Calculated properties

## gaseous BiMe2, name: dimethylbismuth
binary-encounter-Bethe (BEB) theory on G0W0 levels//ωB97X-D3(BJ) results
remark: not checked against measurements
total cross section for ionization by electron impact at 50 eV: 12.1 Å²
total cross section for ionization by electron impact at 70 eV: 12.1 Å²
total cross section for ionization by electron impact at 100 eV: 11.2 Å²
total cross section for ionization by electron impact at 200 eV: 8.34 Å²
total cross section for ionization by electron impact at 500 eV: 4.66 Å²
total cross section for ionization by electron impact at 1000 eV: 2.77 Å²

## gaseous CaBr, name: calcium monobromide
binary-encounter-Bethe (BEB) theory on G0W0 levels//ωB97X-D3(BJ) results
remark: not checked against measurements
total cross section for ionization by electron impact at 50 eV: 9.76 Å²
total cross section for ionization by electron impact at 70 eV: 9.15 Å²
total cross section for ionization by electron impact at 100 eV: 8.06 Å²
total cross section for ionization by electron impact at 200 eV: 5.60 Å²
total cross section for ionization by electron impact at 500 eV: 2.97 Å²
total cross section for ionization by electron impact at 1000 eV: 1.73 Å²

## gaseous FeI(CO)2, name: dicarbonyliodoiron
binary-encounter-Bethe (BEB) theory on G0W0 levels//ωB97X-D3(BJ) results
remark: not checked against measurements
total cross section for ionization by electron impact at 50 eV: 14.3 Å²
total cross section for ionization by electron impact at 70 eV: 15.1 Å²
total cross section for ionization by electron impact at 100 eV: 14.9 Å²
total cross section for ionization by electron impact at 200 eV: 12.3 Å²
total cross section for ionization by electron impact at 500 eV: 7.63 Å²
total cross section for ionization by electron impact at 1000 eV: 4.75 Å²

## gaseous Ga(tBu), name: (tert-butyl)gallium
binary-encounter-Bethe (BEB) theory on G0W0 levels//ωB97X-D3(BJ) results
remark: not checked against measurements
total cross section for ionization by electron impact at 50 eV: 15.3 Å²
total cross section for ionization by electron impact at 70 eV: 15.9 Å²
total cross section for ionization by electron impact at 100 eV: 15.3 Å²
total cross section for ionization by electron impact at 200 eV: 12.0 Å²
total cross section for ionization by electron impact at 500 eV: 7.19 Å²
total cross section for ionization by electron impact at 1000 eV: 4.44 Å²

## gaseous InMe(vinyl), name: methyl(vinyl)indium
binary-encounter-Bethe (BEB) theory on G0W0 levels//ωB97X-D3(BJ) results
remark: not checked against measurements
total cross section for ionization by electron impact at 50 eV: 13.1 Å²
total cross section for ionization by electron impact at 70 eV: 13.6 Å²
total cross section for ionization by electron impact at 100 eV: 13.1 Å²
total cross section for ionization by electron impact at 200 eV: 10.4 Å²
total cross section for ionization by electron impact at 500 eV: 6.19 Å²
total cross section for ionization by electron impact at 1000 eV: 3.79 Å²

## gaseous Pt(CO)2(PMe3), name: dicarbonyl(trimethylphosphine)platinum
binary-encounter-Bethe (BEB) theory on Hartree-Fock orbitals with an ωB97M-V threshold results
remark: not checked against measurements
total cross section for ionization by electron impact at 50 eV: 21.3 Å²
total cross section for ionization by electron impact at 70 eV: 22.9 Å²
total cross section for ionization by electron impact at 100 eV: 22.6 Å²
total cross section for ionization by electron impact at 200 eV: 18.4 Å²
total cross section for ionization by electron impact at 500 eV: 11.0 Å²
total cross section for ionization by electron impact at 1000 eV: 6.72 Å²

## gaseous Rh(MeCp)(cod), name: (1,5-cyclooctadiene)(methylcyclopentadienyl)rhodium
binary-encounter-Bethe (BEB) theory on G0W0 levels//ωB97X-D3(BJ) results
remark: not checked against measurements
total cross section for ionization by electron impact at 50 eV: 43.7 Å²
total cross section for ionization by electron impact at 70 eV: 45.5 Å²
total cross section for ionization by electron impact at 100 eV: 43.9 Å²
total cross section for ionization by electron impact at 200 eV: 34.5 Å²
total cross section for ionization by electron impact at 500 eV: 20.1 Å²
total cross section for ionization by electron impact at 1000 eV: 12.2 Å²

## gaseous TeEt2, name: diethyltellurium
binary-encounter-Bethe (BEB) theory on G0W0 levels//ωB97X-D3(BJ) results
remark: not checked against measurements
total cross section for ionization by electron impact at 50 eV: 17.9 Å²
total cross section for ionization by electron impact at 70 eV: 18.2 Å²
total cross section for ionization by electron impact at 100 eV: 17.1 Å²
total cross section for ionization by electron impact at 200 eV: 13.0 Å²
total cross section for ionization by electron impact at 500 eV: 7.34 Å²
total cross section for ionization by electron impact at 1000 eV: 4.38 Å²

## gaseous As(NEtMe)2(OH), name: bis(ethylmethylamino)(hydroxy)arsine
binary-encounter-Bethe (BEB) theory on Hartree-Fock orbitals with an ωB97M-V threshold results
remark: not checked against measurements
total cross section for ionization by electron impact at 50 eV: 23.4 Å²
total cross section for ionization by electron impact at 70 eV: 25.1 Å²
total cross section for ionization by electron impact at 100 eV: 24.7 Å²
total cross section for ionization by electron impact at 200 eV: 19.8 Å²
total cross section for ionization by electron impact at 500 eV: 11.7 Å²
total cross section for ionization by electron impact at 1000 eV: 7.09 Å²

## gaseous LuO, name: lutetium monoxide
binary-encounter-Bethe (BEB) theory on G0W0 levels//ωB97X-D3(BJ) results
remark: not checked against measurements
total cross section for ionization by electron impact at 50 eV: 6.94 Å²
total cross section for ionization by electron impact at 70 eV: 7.31 Å²
total cross section for ionization by electron impact at 100 eV: 7.28 Å²
total cross section for ionization by electron impact at 200 eV: 6.30 Å²
total cross section for ionization by electron impact at 500 eV: 4.32 Å²
total cross section for ionization by electron impact at 1000 eV: 2.95 Å²

## gaseous GaMe(OH2), name: aqua(methyl)gallium
binary-encounter-Bethe (BEB) theory on G0W0 levels//ωB97X-D3(BJ) results
remark: not checked against measurements
total cross section for ionization by electron impact at 50 eV: 9.55 Å²
total cross section for ionization by electron impact at 70 eV: 9.96 Å²
total cross section for ionization by electron impact at 100 eV: 9.65 Å²
total cross section for ionization by electron impact at 200 eV: 7.81 Å²
total cross section for ionization by electron impact at 500 eV: 4.82 Å²
total cross section for ionization by electron impact at 1000 eV: 3.03 Å²

## gaseous Te(OiPr)2, name: diisopropoxotellurium
binary-encounter-Bethe (BEB) theory on G0W0 levels//ωB97X-D3(BJ) results
remark: not checked against measurements
total cross section for ionization by electron impact at 50 eV: 25.0 Å²
total cross section for ionization by electron impact at 70 eV: 26.3 Å²
total cross section for ionization by electron impact at 100 eV: 25.5 Å²
total cross section for ionization by electron impact at 200 eV: 20.2 Å²
total cross section for ionization by electron impact at 500 eV: 11.8 Å²
total cross section for ionization by electron impact at 1000 eV: 7.13 Å²

## gaseous MoCp(CO)2(NO), name: dicarbonyl(cyclopentadienyl)(nitrosyl)molybdenum
binary-encounter-Bethe (BEB) theory on G0W0 levels//ωB97X-D3(BJ) results
remark: not checked against measurements
total cross section for ionization by electron impact at 50 eV: 24.8 Å²
total cross section for ionization by electron impact at 70 eV: 26.6 Å²
total cross section for ionization by electron impact at 100 eV: 26.3 Å²
total cross section for ionization by electron impact at 200 eV: 21.4 Å²
total cross section for ionization by electron impact at 500 eV: 12.9 Å²
total cross section for ionization by electron impact at 1000 eV: 7.89 Å²

## gaseous Mo(MeCp)(CO)(NO), name: carbonyl(methylcyclopentadienyl)(nitrosyl)molybdenum
binary-encounter-Bethe (BEB) theory on G0W0 levels//ωB97X-D3(BJ) results
remark: not checked against measurements
total cross section for ionization by electron impact at 50 eV: 25.9 Å²
total cross section for ionization by electron impact at 70 eV: 27.5 Å²
total cross section for ionization by electron impact at 100 eV: 26.9 Å²
total cross section for ionization by electron impact at 200 eV: 21.6 Å²
total cross section for ionization by electron impact at 500 eV: 12.9 Å²
total cross section for ionization by electron impact at 1000 eV: 7.84 Å²

## gaseous InMe(acac), name: (acetylacetonato)(methyl)indium
binary-encounter-Bethe (BEB) theory on G0W0 levels//ωB97X-D3(BJ) results
remark: not checked against measurements
total cross section for ionization by electron impact at 50 eV: 22.1 Å²
total cross section for ionization by electron impact at 70 eV: 23.6 Å²
total cross section for ionization by electron impact at 100 eV: 23.3 Å²
total cross section for ionization by electron impact at 200 eV: 19.0 Å²
total cross section for ionization by electron impact at 500 eV: 11.4 Å²
total cross section for ionization by electron impact at 1000 eV: 7.02 Å²

## gaseous Ru(CO)2(PF3), name: dicarbonyl(trifluorophosphine)ruthenium
binary-encounter-Bethe (BEB) theory on G0W0 levels//ωB97X-D3(BJ) results
remark: not checked against measurements
total cross section for ionization by electron impact at 50 eV: 16.4 Å²
total cross section for ionization by electron impact at 70 eV: 18.1 Å²
total cross section for ionization by electron impact at 100 eV: 18.5 Å²
total cross section for ionization by electron impact at 200 eV: 15.9 Å²
total cross section for ionization by electron impact at 500 eV: 9.96 Å²
total cross section for ionization by electron impact at 1000 eV: 6.21 Å²